First-principles data

crystal; symmetry; case; functional; remark; result
L12 Ag3Mg; -; at the r2SCAN equilibrium geometry; DFT (PBEsol); -; product of bulk resistivity and electron mean free path, ρ₀λ, for constant mean free path 8.67 ×10⁻¹⁶ Ω m²
Ru9Zn7Sb8; Fm-3m; r2SCAN structure; LAK; -; product of bulk resistivity and electron mean free path, ρ₀λ, for constant mean free path 40.4 ×10⁻¹⁶ Ω m²
InPt; C2/m, #12; crystal structure from r²SCAN, cell edges b, c, a in order of increasing length; r2SCAN meta-GGA; -; ρλ product (constant mean free path, from the direction-averaged conductivity) 15.5 ×10⁻¹⁶ Ω m²
L12 Pt3Ti; -; at the r2SCAN equilibrium geometry; r²SCAN+SOC; -; product of bulk resistivity and electron mean free path, ρ₀λ, for constant mean free path 41.1 ×10⁻¹⁶ Ω m²
orthorhombic dinickel germanide; -; r²SCAN meta-GGA geometry, axes labelled c, a, b from longest to shortest; LAK; -; "ρ₀λ product along a (constant mean free path approximation) 11.3 ×10⁻¹⁶ Ω m²; ρ₀λ product along b (constant mean free path approximation) 12.2 ×10⁻¹⁶ Ω m²; product of bulk resistivity and electron mean free path for current along c, with constant mean free path 13.6 ×10⁻¹⁶ Ω m²; ρλ product (constant mean free path, from the direction-averaged conductivity) 12.3 ×10⁻¹⁶ Ω m²"
Ca2MgPd2; Immm, #71; r2SCAN-relaxed structure, a < b < c; DFT (PBEsol); -; "ρ₀λ product along a (constant mean free path approximation) 12.9 ×10⁻¹⁶ Ω m²; ρ₀λ product along b (constant mean free path approximation) 13.9 ×10⁻¹⁶ Ω m²; product of bulk resistivity and electron mean free path for current along c, with constant mean free path 17.6 ×10⁻¹⁶ Ω m²; ρλ product (constant mean free path, from the direction-averaged conductivity) 14.5 ×10⁻¹⁶ Ω m²"
Ni2SnZr2; P4/mbm, #127; -; LAK; "not checked against measurements; the lattice has imaginary phonons at 295 K in one or more functionals"; "ρ₀λ product along a (constant mean free path approximation) 39.9 ×10⁻¹⁶ Ω m²; product of bulk resistivity and electron mean free path for current along c, with constant mean free path 7.96 ×10⁻¹⁶ Ω m²; ρλ averaged over directions at constant λ 17.1 ×10⁻¹⁶ Ω m²"
CaF2-type cobalt disilicide; -; -; RPBE; not checked against measurements; product of bulk resistivity and electron mean free path, ρ₀λ, for constant mean free path 9.48 ×10⁻¹⁶ Ω m²
Hg3Zr; Pm-3m, #221; at the r2SCAN equilibrium geometry; LAK; the lattice has imaginary phonons at 295 K in one or more functionals; product of bulk resistivity and electron mean free path, ρ₀λ, for constant mean free path 11.3 ×10⁻¹⁶ Ω m²
PbTaS2; P63/mmc; r2SCAN structure; LAK; -; "ρ₀λ product along a (constant mean free path approximation) 16.9 ×10⁻¹⁶ Ω m²; product of bulk resistivity and electron mean free path for current along c, with constant mean free path 47.3 ×10⁻¹⁶ Ω m²; ρλ product (constant mean free path, from the direction-averaged conductivity) 21.5 ×10⁻¹⁶ Ω m²"
PdBe5; F-43m; r2SCAN structure; r2SCAN meta-GGA; -; product of bulk resistivity and electron mean free path, ρ₀λ, for constant mean free path 24.4 ×10⁻¹⁶ Ω m²
TiPtSi; Pnma; r2SCAN structure, axes b < a < c; r²SCAN+SOC; -; "ρ₀λ product along a (constant mean free path approximation) 142 ×10⁻¹⁶ Ω m²; ρ₀λ product along b (constant mean free path approximation) 88.7 ×10⁻¹⁶ Ω m²; product of bulk resistivity and electron mean free path for current along c, with constant mean free path 109 ×10⁻¹⁶ Ω m²; ρλ product (constant mean free path, from the direction-averaged conductivity) 109 ×10⁻¹⁶ Ω m²"
beta1-AlCu3; -; -; r²SCAN+SOC; "not checked against measurements; the lattice has imaginary phonons at 295 K in one or more functionals"; product of bulk resistivity and electron mean free path, ρ₀λ, for constant mean free path 7.17 ×10⁻¹⁶ Ω m²
CoHf2; Fd-3m, #227; at the r2SCAN equilibrium geometry; r2SCAN meta-GGA; -; product of bulk resistivity and electron mean free path, ρ₀λ, for constant mean free path 25.6 ×10⁻¹⁶ Ω m²
B2 InLa; -; at the r2SCAN equilibrium geometry; DFT (PBEsol); the lattice has imaginary phonons at 295 K in one or more functionals; product of bulk resistivity and electron mean free path, ρ₀λ, for constant mean free path 29.6 ×10⁻¹⁶ Ω m²
Ca5Ge6Pd6; Im-3m, #229; at the r2SCAN equilibrium geometry; r2SCAN meta-GGA; -; product of bulk resistivity and electron mean free path, ρ₀λ, for constant mean free path 21.2 ×10⁻¹⁶ Ω m²
KP2Rh2; I4/mmm, #139; at the r2SCAN equilibrium geometry; LAK; -; "ρ₀λ product along a (constant mean free path approximation) 16.6 ×10⁻¹⁶ Ω m²; product of bulk resistivity and electron mean free path for current along c, with constant mean free path 359 ×10⁻¹⁶ Ω m²; ρλ product (constant mean free path, from the direction-averaged conductivity) 24.3 ×10⁻¹⁶ Ω m²"
Al2B2Ru3; Cmmm, #65; structure optimized with r2SCAN, axes chosen so that b > a > c; DFT (PBEsol); -; "ρ₀λ product along a (constant mean free path approximation) 13.1 ×10⁻¹⁶ Ω m²; ρ₀λ product along b (constant mean free path approximation) 20.8 ×10⁻¹⁶ Ω m²; product of bulk resistivity and electron mean free path for current along c, with constant mean free path 11.8 ×10⁻¹⁶ Ω m²; ρλ product (constant mean free path, from the direction-averaged conductivity) 14.4 ×10⁻¹⁶ Ω m²"
copper germanium sulphide (Cu2GeS3); Imm2, #44; r2SCAN-relaxed structure, a < c < b; DFT (PBEsol); "its Fermi surface is small, so slight doping could change this greatly; it has a gap, or nearly one, in some functional, so may be no metal"; "ρ₀λ product along a (constant mean free path approximation) 98.1 ×10⁻¹⁶ Ω m²; ρ₀λ product along b (constant mean free path approximation) 458 ×10⁻¹⁶ Ω m²; product of bulk resistivity and electron mean free path for current along c, with constant mean free path 306 ×10⁻¹⁶ Ω m²; ρλ product (constant mean free path, from the direction-averaged conductivity) 192 ×10⁻¹⁶ Ω m²"
ZrNiAl-type HfPRu; -; -; TASK; "not checked against measurements; the lattice has imaginary phonons at 295 K in one or more functionals"; "ρ₀λ product along a (constant mean free path approximation) 33.8 ×10⁻¹⁶ Ω m²; product of bulk resistivity and electron mean free path for current along c, with constant mean free path 8.24 ×10⁻¹⁶ Ω m²; ρλ averaged over directions at constant λ 16.6 ×10⁻¹⁶ Ω m²"
BLaNi4; P6/mmm, #191; at the r2SCAN equilibrium geometry; LAK; -; "ρ₀λ product along a (constant mean free path approximation) 30.9 ×10⁻¹⁶ Ω m²; product of bulk resistivity and electron mean free path for current along c, with constant mean free path 8.82 ×10⁻¹⁶ Ω m²; ρλ product (constant mean free path, from the direction-averaged conductivity) 16.8 ×10⁻¹⁶ Ω m²"
Al5W; P6322; -; RPBE; not checked against measurements; "ρ₀λ product along a (constant mean free path approximation) 23.2 ×10⁻¹⁶ Ω m²; product of bulk resistivity and electron mean free path for current along c, with constant mean free path 31.4 ×10⁻¹⁶ Ω m²; ρλ averaged over directions at constant λ 25.4 ×10⁻¹⁶ Ω m²"
Ni2Si2Y; I4/mmm, #139; at the r2SCAN equilibrium geometry; DFT (PBEsol); -; "ρ₀λ product along a (constant mean free path approximation) 11.7 ×10⁻¹⁶ Ω m²; product of bulk resistivity and electron mean free path for current along c, with constant mean free path 8.26 ×10⁻¹⁶ Ω m²; ρλ product (constant mean free path, from the direction-averaged conductivity) 10.3 ×10⁻¹⁶ Ω m²"
GaLi2Rh; F-43m, #216; at the r2SCAN equilibrium geometry; LAK; -; product of bulk resistivity and electron mean free path, ρ₀λ, for constant mean free path 9.44 ×10⁻¹⁶ Ω m²